We ran rev-vdW-DF2 on the band of the O-H stretch of weakly hydrogen-bonded OH bonded to Si (the lower in wavenumber of 2 such; one mode per cell) at the reacting site before the step O-H* + O-MoCl4* → (O)2MoCl3* + HCl (earlier: MoCl5 binds at O-H and loses Cl as HCl) on amorphous SiO2 with 4.1 OH per nm² (1.5 nm² cell) (remark: not checked against measurements; one small patch, and a learned potential made the glass) and found that its integrated IR absorption intensity per cell, polarised along the surface normal is 130 km/mol.
We ran rev-vdW-DF2 on the band of the antisymmetric C-H stretch of CH3 bonded to Si (6 modes per cell) at the reacting site after the step N-H* + SiMe3(NMe2) → N-SiMe3* + HNMe2 on Si(100)-(2×1):H,NH2 (one of each per dimer, NH2 at the same end of every dimer in a row) (1.2 nm² surface cell) (remark: not checked against measurements; the product may have lower forms) and found that its integrated IR absorption intensity per cell, polarised along the surface normal is 24 km/mol.
We ran rev-vdW-DF2 on the band of the C-C stretch of CH bonded to two C (the 2nd highest in wavenumber of 3 such; one mode per cell) at the reacting site after the step OH* + aniline → NHPh* + H2O on hydroxylated m-HfO2(-111) (2.3 terminal OH and 2.3 μ-OH per nm²) (1.3 nm² surface cell) (remark: not checked against measurements; the product may have lower forms) and found that its integrated IR absorption intensity per cell, polarised along the surface normal is 0.0 km/mol.
We ran DFT-PBEsol on the band of the rock of NH2 bonded to Al (6 modes per cell) on AlN(10-10) with NH2 and H coadsorbed one per site on all first-layer Al and N atoms respectively (0.9 nm² surface cell) (remark: not checked against measurements; rough, from few k-points) and found that its per-cell infrared absorption intensity summed over x and y in the surface plane is 370 km/mol.
When the band of the Ge-H stretch of GeH3 bonded to Si (one mode per cell) at the reacting site after the step GeH4(g) → GeH3* + H* (at the two atoms of one dimer (bare Si and bare Si)) on clean Si0.5Ge0.5(001)-2×1 (2.5 nm² surface cell) is calculated with r2SCAN+rVV10 (remark: not checked against measurements; this method's intensities are noisy on Si and Ge, and weak ones by twofold or more; the product may have lower forms), the integrated IR absorption intensity per cell, polarised along the surface normal is 34 km/mol.
When the band of the O-H stretch of hydrogen-bonded OH2 bonded to Ga (the 4th highest in wavenumber of 5 such; 2 modes per cell) on GaN(0001), with OH on three in four of the top Ga atoms and H2O on the rest (1.0 nm² cell) is calculated with DFT-PBEsol (remark: not checked against measurements; the slab has an unscreened polarization field; rough, from few k-points), the per-cell infrared absorption intensity summed over x and y in the surface plane is 4100 km/mol.
When the band of the antisymmetric Mo-F stretch of F bonded to Mo (mixed with the wag of NH2 bonded to Si; motion of the slab's own bonds; 5 modes per cell) at the reacting site before the step N-MoF5* + NH3 → N-MoF4(NH2)* + HF (earlier: MoF6 binds at N-H and loses F as HF; one surface proton had also moved) on β-Si3N4(0001) with 6.0 NH2 and 6.0 NH per nm² (1.5 nm² cell) is calculated with r2SCAN+rVV10 (remark: not checked against measurements; less sure, as it couples to atoms that were held), the integrated IR absorption intensity per cell, polarised along the surface normal is 70 km/mol.
When the band of the O-H stretch of OH bonded to three Al (7 modes per cell) on hydroxylated α-Al2O3(0001) surface with 5.1 terminal and 5.1 bridging OH groups per nm² (1.4 nm² surface cell) is calculated with rev-vdW-DF2 (remark: not checked against measurements), the integrated IR absorption intensity per cell, polarised along the surface normal is 140 km/mol.
We ran DFT-PBEsol on the band of the bend of SH bonded to Ge (4 modes per cell) on Ge(100)-(2×1):H,SH (one of each per dimer, SH at the same end of every dimer in a row) (1.3 nm² surface cell) (remark: not checked against measurements; rough, from few k-points) and found that its per-cell infrared absorption intensity summed over x and y in the surface plane is 500 km/mol.
We ran DFT-PBEsol on the band of the O-C stretch of CH3 bonded to O (mixed with the skeletal bend at Ru bonded to O and 9 Ru; one mode per cell) at the reacting site before the step OMe* + H* → MeOH (earlier: MeOH dissociates at a bond to H) on pristine Ru(0001) slab (1.0 nm² surface cell) (remark: not checked against measurements) and found that its integrated IR absorption intensity per cell, polarised along the surface normal is 46 km/mol.
When the band of the bend of OH bonded to two Ta (the higher in wavenumber of 2 such; one mode per cell) on OH-terminated amorphous Ta2O5 (4.7 OH nm⁻²) (1.3 nm² surface cell) is calculated with DFT-PBEsol (remark: not checked against measurements; one small patch, and a learned potential made the glass), the integrated IR absorption intensity per cell, polarised along the surface normal is 6.0 km/mol.
When the band of the bend of SiH bonded to three C (6 modes per cell) at the reacting site before the step SiH4(g) → SiH3* + H* (at two bonded surface atoms (bare Si and bare C)) on otherwise H-covered 4H-SiC(11-20) (1.1 nm² cell) is calculated with r2SCAN+rVV10 (remark: not checked against measurements; less sure, as it couples to atoms that were held), the integrated IR absorption intensity per cell, polarised along the surface normal is 18 km/mol.
When the band of the bend of OH bonded to Si (mixed with the rock of NH2 bonded to Si; the 3rd highest in wavenumber of 3 such; one mode per cell) on amorphous Si2N2O with 1.7 NH2/nm², 3.4 OH/nm² and 3.4 NH/nm² (1.2 nm² surface cell) is calculated with rev-vdW-DF2 (remark: not checked against measurements; one small patch, and a learned potential made the glass), the integrated IR absorption intensity per cell, polarised along the surface normal is 0.4 km/mol.